Q: What does r2SCAN give for Fe2NiRh in #139?
A: The L* value is 81, the a* (CIELAB colour) is 0.00, the b* is -1 and the C* (CIELAB color) is 2.

Task: estimate the r2SCAN result for Ca2Ni4InGe3 in P-4m2.
Answer: L* value 80, a* (CIELAB colour) 0.00, b* 11 and C* (CIELAB color) 11

Q: What does r2SCAN give for AgAl2 in P3m1?
A: The L* value is 91, the a* (CIELAB colour) is 1, the b* is 1 and the C* (CIELAB color) is 1.

Q: What does r2SCAN give for Zr5Si3N in #193?
A: The L* value is 75, the a* (CIELAB colour) is 1, the b* is 0.00 and the C* (CIELAB color) is 1.

Q: What does r2SCAN give for Co2CrGe in #123?
A: The L* value is 76, the a* (CIELAB colour) is -1, the b* is -3 and the C* (CIELAB color) is 3.

Task: estimate the r2SCAN result for MgTa4Ru5 in P4/mmm.
Answer: L* value 77, a* (CIELAB colour) -3, b* -2 and C* (CIELAB color) 4

Task: estimate the r²SCAN+U result for Na3Mn4F12 in #204.
Answer: L* value 7, a* (CIELAB colour) -3, b* -11 and C* (CIELAB color) 12

Task: estimate the r2SCAN result for LuFe6Ge6 in #191.
Answer: L* value 76, a* (CIELAB colour) -1, b* 4 and C* (CIELAB color) 4

Q: What does r2SCAN give for Mg7Ag2In in P3m1?
A: The L* value is 89, the a* (CIELAB colour) is -2, the b* is -3 and the C* (CIELAB color) is 4.

Q: What does r2SCAN give for ScGa in P4/mmm?
A: The L* value is 75, the a* (CIELAB colour) is 0.00, the b* is -5 and the C* (CIELAB color) is 5.

Q: What does r2SCAN give for V2Co9Zn in #123?
A: The L* value is 85, the a* (CIELAB colour) is 1, the b* is 3 and the C* (CIELAB color) is 3.

Q: What does r2SCAN give for Y3PdIn3Ge2 in #189?
A: The L* value is 76, the a* (CIELAB colour) is 2, the b* is -6 and the C* (CIELAB color) is 6.

Q: What does r2SCAN give for Ca2Au3Si in #8?
A: The L* value is 79, the a* (CIELAB colour) is 1, the b* is 1 and the C* (CIELAB color) is 1.

Task: estimate the r²SCAN+rVV10 result for Sn4BiSbTe2 in P2/m.
Answer: L* value 90, a* (CIELAB colour) -1, b* -3 and C* (CIELAB color) 3

Task: estimate the r2SCAN result for SrLa2Au6 in #191.
Answer: L* value 76, a* (CIELAB colour) 0.00, b* 12 and C* (CIELAB color) 12

Task: estimate the r2SCAN result for CaIr2GaSi in #129.
Answer: L* value 79, a* (CIELAB colour) 1, b* 4 and C* (CIELAB color) 4

Task: estimate the r2SCAN result for Ca4In3 in #166.
Answer: L* value 82, a* (CIELAB colour) -1, b* 5 and C* (CIELAB color) 5

Task: estimate the r2SCAN result for Y2PtGe in #11.
Answer: L* value 77, a* (CIELAB colour) -3, b* 10 and C* (CIELAB color) 11

Q: What does r2SCAN give for MgB in #166?
A: The L* value is 85, the a* (CIELAB colour) is 1, the b* is 1 and the C* (CIELAB color) is 2.

Task: estimate the r2SCAN result for TbPd2Si2 in #139.
Answer: L* value 77, a* (CIELAB colour) 2, b* 12 and C* (CIELAB color) 12

Q: What does r²SCAN+rVV10 give for Ba2Au2Sb in #12?
A: The L* value is 70, the a* (CIELAB colour) is -1, the b* is 0.00 and the C* (CIELAB color) is 1.

Q: What does r2SCAN give for Zr2Zn3Al3 in #47?
A: The L* value is 76, the a* (CIELAB colour) is -2, the b* is -1 and the C* (CIELAB color) is 2.

Q: What does r2SCAN give for Ag2Zn5Ga5 in #12?
A: The L* value is 93, the a* (CIELAB colour) is 0.00, the b* is -1 and the C* (CIELAB color) is 1.

Task: estimate the r2SCAN result for PdPtAg in P3m1.
Answer: L* value 85, a* (CIELAB colour) 0.00, b* 7 and C* (CIELAB color) 7

Q: What does r2SCAN give for Ta2VSi6 in #21?
A: The L* value is 77, the a* (CIELAB colour) is -3, the b* is 2 and the C* (CIELAB color) is 3.

Q: What does r2SCAN give for hexagonal Nb5Ge3?
A: The L* value is 78, the a* (CIELAB colour) is 2, the b* is 3 and the C* (CIELAB color) is 3.

Task: estimate the r2SCAN result for CaNiGe3 in #107.
Answer: L* value 80, a* (CIELAB colour) -1, b* -2 and C* (CIELAB color) 2

Task: estimate the r2SCAN result for La2Ni3ZnSn4 in #115.
Answer: L* value 73, a* (CIELAB colour) 0.00, b* 2 and C* (CIELAB color) 2

Q: What does r2SCAN give for LaZnGaAl2 in #119?
A: The L* value is 82, the a* (CIELAB colour) is 2, the b* is -3 and the C* (CIELAB color) is 3.

Q: What does r2SCAN give for Ca3Zn8In3 in Immm?
A: The L* value is 88, the a* (CIELAB colour) is -2, the b* is 2 and the C* (CIELAB color) is 3.

Q: What does r2SCAN give for Sc2Pt2Zn3 in #12?
A: The L* value is 79, the a* (CIELAB colour) is 0.00, the b* is 10 and the C* (CIELAB color) is 10.

Q: What does r2SCAN give for Zr3Ti3GeSi2 in #189?
A: The L* value is 74, the a* (CIELAB colour) is 10, the b* is 5 and the C* (CIELAB color) is 11.